Mo substituting for V (site 2 of 2) in ZrV2 [P63/mmc] (1 in 24) was studied in DFT-HSE06, where its average DOS within approximately ±0.4 eV of the Fermi level equals 0.739 states/eV per atom.